r2SCAN run on H-terminated Si0.5Ge0.5(100)-(2×1) (one H per dimer atom) after addition of 1.6 HCl per nm², recoil ejection of Cl from the surface, kick along the outward normal to the Cl atom, which has 1 Cl-Si bond to the surface and is outermost, 1.22 nm² cell at 0 K (remark: not checked against measurements) finished: energy to remove a neutral Cl atom to infinity without relaxation = 4.13 eV